[rVV10] MnMg2I6 in #12, on the lattice of Mg2CaI6: calculated energy gap = 1.41 eV
[GGA-PBEsol] NaAsSe3 in #12: average electron effective mass = 0.36 m0